DFT results

InGaZnO4 (amorphous, low density, 5.53 g/cm³), O atom (bonded to 2 Ga and 1 Zn; 3.71 Å from the defect) at interstitial H (charge +1; as a hydroxyl; nearest metals In at 2.5 Å, Zn at 2.6 Å, In at 2.6 Å, Zn at 2.7 Å and Ga at 2.9 Å)
functional: r²SCAN
remark: not checked against measurements; a learned potential made the glass; includes a lasting rearrangement of the glass; without the cell's charged background, about 0.2 eV higher per unit of positive charge; with the core hole its sign may differ
initial-state ΔBE(O 1s) vs. the O mean in the defect-free film: -0.05 eV
initial-state O 1s core-level shift (CLS) from the same atom's binding energy in the pristine structure: -0.05 eV